α-cristobalite SiO2(101) with 4.9 single silanols per nm², band of the rock of CH2 bonded to C and N (mixed with the rock of CH3 bonded to C; one mode per cell) at the reacting site before the step O-Hf(NEtMe)(OH)2* + H2O → O-Hf(OH)3* + HNEtMe (earlier: Hf(NEtMe)4 binds at O-H and loses NEtMe as HNEtMe, then H2O replaces the grafted group's NEtMe with OH, releasing HNEtMe (twice)), 1.6 nm² cell by r2SCAN+rVV10 (remark: such values missed their lab check in r2SCAN+rVV10) => harmonic wavenumber 796 cm-1, ω_harm (D in place of H) 589 cm-1